With rMS-RPBEl, we obtain for Nb_{W}× in rhombohedral WVNb2C3 in R3m (calculated in a cell of 28 atoms) a density of states within about 0.4 eV of the Fermi energy of 0.379 states/eV per atom.